Simulation summary

* HfₓZr₁₋ₓS₂ (x = 0.371) in P3̄m1, #164, disordered solid solution: r2SCAN+rVV10 mixing energy 0.5 meV/atom, mixing enthalpy interaction parameter 0.007 eV per shared site, ρ_calc 4.59 g/cm3, excess volume over the linear Vegard interpolation between end members 0.0 %
* Ba₂YRu₀.₂₅Ir₀.₇₅O₆ in Fm3̄m, #225, disordered solid solution: r2SCAN meta-GGA mixing energy 1.7 meV/atom, mixing enthalpy interaction parameter 0.091 eV per shared site, ρ_calc 7.16 g/cm3, excess volume over the linear Vegard interpolation between end members 0.1 %
* ScSb₁₋ₓAsₓ (x = 0.5) in Fm3̄m, #225, disordered solid solution: r2SCAN+rVV10 mixing energy 33.5 meV/atom, mixing enthalpy interaction parameter 0.268 eV per shared site, ρ_calc 5.24 g/cm3, excess volume over the linear Vegard interpolation between end members 0.2 %
* SrZr0.625Sn0.375O3 in Pnma, random alloy: r2SCAN meta-GGA mixing energy -7.3 meV/atom, mixing enthalpy interaction parameter -0.155 eV per shared site, ρ_calc 5.77 g/cm3, excess volume over the linear Vegard interpolation between end members 0.0 %